DFT results

1. γ-Si3N4 (space group Fd-3m): revPBE relative energy vs. the I-43d polymorph 11.35 meV per atom